{"formula": "Zr3NbSe8", "sg": "P-6m2", "xc": "HSE06+D3(BJ)", "calculated E_g [eV]": 0.0}
{"formula": "AuSbAs", "sg": "P213", "case": "at 1 GPa", "xc": "HSE12s", "average DOS within approximately ±0.4 eV of the Fermi level [states/eV per atom]": 0.344}